PBE+D3(BJ) run on In2TeSe (R3m) (remark: without LO-TO splitting) finished: highest optical phonon frequency at Γ = 208 1/cm
MACE-MPA-0 (machine-learned potential) run on PdNiGeSi (Pmm2) (remark: without LO-TO splitting) finished: highest optical phonon frequency at Γ = 267 1/cm
PET-MAD-S 1.6 (machine-learned potential) run on Pt2Bi3Sb (R-3) (remark: without LO-TO splitting) finished: highest optical phonon frequency at Γ = 170 1/cm
PET-OMAD-S+D3(BJ) (machine-learned potential) run on Zr2TiS3Se3 (R3) (remark: without LO-TO splitting) finished: highest optical phonon frequency at Γ = 338 1/cm
MEAM (force field) run on Co2Ni (P-3m1) (remark: without LO-TO splitting) finished: highest optical phonon frequency at Γ = 268 1/cm
PET-OMat-S (machine-learned potential) run on Ba2MnO3 (C2/c) (remark: not the ground state; without LO-TO splitting) finished: highest optical phonon frequency at Γ = 557 1/cm
Stillinger-Weber (force field) run on Cd2Hg3Se2Te3 (Imm2) (remark: without LO-TO splitting) finished: highest optical phonon frequency at Γ = 230 1/cm
PBE+D3(BJ) run on In2Ga2Se3Te (Pm) (remark: without LO-TO splitting) finished: highest optical phonon frequency at Γ = 258 1/cm
MACE-MPA-0 (machine-learned potential) run on In2GaPAs2 (Imm2) (remark: without LO-TO splitting) finished: highest optical phonon frequency at Γ = 307 1/cm
MACE-MPA-0 (machine-learned potential) run on CrTaC2 (R-3m) (remark: without LO-TO splitting) finished: highest optical phonon frequency at Γ = 600 1/cm
SevenNet-l3i5 (machine-learned potential) run on Ni2GaBi (Pmc2_1) (remark: without LO-TO splitting) finished: highest optical phonon frequency at Γ = 256 1/cm
Stillinger-Weber (force field) run on Hg2ZnTe3 (Imm2) (remark: without LO-TO splitting) finished: highest optical phonon frequency at Γ = 259 1/cm